DFT results

Calculations on HfSeH2 in R-3m (-3% biaxial strain in the (0001) plane) with rev-vdW-DF2 yield a cell volume per atom of 12.1 Å³/atom.
Calculations on KBaRu2O6 in Pmmm with MACE-MPA-0 (machine-learned potential) yield a cell volume per atom of 12.9 Å³/atom.
Calculations on NiAgIn in F-43m, #216 with WC yield a cell volume per atom of 17.9 Å³/atom.
Calculations on Sr2CaInO in P4/mmm, #123 with LAK yield a cell volume per atom of 27.4 Å³/atom.
Calculations on CuAgZn2 in Fm-3m, #225 with DFT-HSE06 yield a cell volume per atom of 14.6 Å³/atom.
With DFT-PBEsol, we obtain for ZrCoNiSi2 in I-4m2, #119 a cell volume per atom of 13.3 Å³/atom.
Calculations on ZrIr2Zn in P4/mmm, #123 (+0.75% biaxial strain in the (110) plane) with HSE12s yield a cell volume per atom of 15.5 Å³/atom.
Calculations on La3GaIn2 in P4/mmm, #123 with BEEF-vdW yield a cell volume per atom of 30.1 Å³/atom.